{"compound": "InAl2P3", "space_group": "No. 44", "method": "DFT (PBE)", "bulk elastic modulus [GPa]": 75}
{"compound": "YVCu2Si4", "space_group": "No. 99", "method": "PET-MAD-S 1.6 (machine-learned potential)", "bulk elastic modulus [GPa]": 117}
{"compound": "Ga4Al3As7", "space_group": "No. 160", "method": "PET-MAD-S 1.6 (machine-learned potential)", "bulk elastic modulus [GPa]": 66}
{"compound": "Mg3CdZn2S6", "space_group": "P3m1", "method": "DFT (PBE)", "bulk elastic modulus [GPa]": 59}
{"compound": "D03 Cu3Al", "method": "r2SCAN meta-GGA", "bulk elastic modulus [GPa]": 152}
{"compound": "Al4HfTaC5", "space_group": "R3m", "method": "MACE-MPA-0 (machine-learned potential)", "bulk elastic modulus [GPa]": 219}
{"compound": "Nb2Ru3Co3", "space_group": "No. 115", "method": "PET-OMat-S (machine-learned potential)", "bulk elastic modulus [GPa]": 228}
{"compound": "Ge3N4", "space_group": "No. 220", "measured": "Ge3N4 (γ, spinel, Fd-3m): bulk modulus 295 GPa (equation of state)", "method": "DFT (PBE)", "bulk elastic modulus [GPa]": 179}
{"compound": "NiRhCuAl", "space_group": "No. 216", "method": "MACE-MPA-0 (machine-learned potential)", "bulk elastic modulus [GPa]": 165}
{"compound": "wurtzite GaAs", "space_group": "No. 186", "measured": "GaAs (cubic, F-43m): bulk modulus 75 GPa", "method": "MACE-MPA-0 (machine-learned potential)", "bulk elastic modulus [GPa]": 66}
{"compound": "body-centered tetragonal Sn", "space_group": "No. 139", "measured": "bulk modulus 56.65 GPa (body-centered tetragonal, high-pressure phase, extrapolated to zero pressure, diamond anvil XRD)", "method": "SevenNet-0 (machine-learned potential)", "remark": "doubtful: it relaxed to a cell whose proportions differ from the given one's by over 8%", "bulk elastic modulus [GPa]": 48}
{"compound": "2H-Si0.5Ge0.5", "method": "DFT-LDA", "bulk elastic modulus [GPa]": 86}
{"compound": "Li2AgPb", "space_group": "F-43m", "method": "rev-vdW-DF2", "bulk elastic modulus [GPa]": 39}
{"compound": "MgCoO2", "space_group": "No. 26", "method": "PET-OMat-S (machine-learned potential)", "remark": "not the ground state", "bulk elastic modulus [GPa]": 121}
{"compound": "CoZnO2", "space_group": "No. 156", "method": "PET-OMat-S (machine-learned potential)", "bulk elastic modulus [GPa]": 133}
{"compound": "Sc2Ru3Pd3C2", "space_group": "No. 115", "method": "PET-OMat-S (machine-learned potential)", "bulk elastic modulus [GPa]": 191}